Calculated properties

When triclinic Mg4ZnSSe4 (space group No. 1) is calculated with r2SCAN, the calculated energy gap is 3.1 eV.

When Ta on the Mg site (Ta_Mg) (4-fold site) in orthorhombic dimagnesium silicate (space group No. 36) (1 in 12) is calculated with GW (G0W0 from r²SCAN), the calculated occupied-unoccupied gap is 3.366 eV.

We ran PBEsol on monoclinic Sr3Ir2Ga4 (space group No. 12) and found that its unit-cell edge length a is 11.18 angstrom, its lattice parameter b is 4.469 angstrom, its lattice parameter c is 8.448 angstrom, its density ρ is 7.488 g/cm3, its average nearest-neighbor distance ⟨dNN⟩ is 2.706 angstrom and its lattice angle β of the conventional cell is 103.2 deg.

We ran r2SCAN on monoclinic Zr4Nb2C3N3 (space group No. 12) and found that its DOS near EF (about ±0.4 eV) is 0.248 states/eV per atom.

When orthorhombic Ni5Ge (space group No. 67) is calculated with BEEF-vdW, the net spin moment is 0.1 μ_B/atom.

We ran HISS on a (11-20) slab of rhombohedral Zr2TaMoC4 (space group No. 160) (4.8 Å film) (remark: doubtful: it includes the strain energy of another functional's geometry) and found that its surface energy per unit area is 3.5 J/m².

We ran SevenNet-0 (machine-learned potential) on a (100) slab of tetragonal CaAlSi (space group No. 109) (6.3 Å film) and found that its surface energy per unit area is 0.8 J/m².

When tetragonal Pt3Al (space group No. 140) is calculated with BEEF-vdW, the DOS near EF (about ±0.4 eV) is 0.518 states/eV per atom.

We ran r2SCAN on the neutral La vacancy (V_La) in rhombohedral Ca4La (space group No. 166) (35-atom cell, Ca-rich) and found that its formation energy is 1.3 eV.

We ran HSE12s on Pb on the Fe site (Pb_Fe) in tetragonal ferric fluoride (space group No. 141) (1 in 8) and found that its calculated largest eigenvalue gap in the neighborhood of the Fermi level is 2.634 eV, its calculated occupied-unoccupied gap is 1.476 eV, its total spin magnetic moment of the cell is 4 μ_B and its maximum local spin moment is 4.379 μ_B.

When a neutral Ru antisite on the Mn site (Ru_Mn) in rhombohedral MnRuFeAl (space group No. 160) (32-atom cell) is calculated with PBEsol, the average outward breathing displacement of the defect's nearest neighbours is 0.024 angstrom and the maximum host-atom displacement is 0.028 angstrom.

When a (11-20) slab of hexagonal RhAl3 (space group No. 194) (6.4 Å film) is calculated with MS0 (remark: doubtful: it includes the strain energy of another functional's geometry), the surface energy per unit area is 1.4 J/m².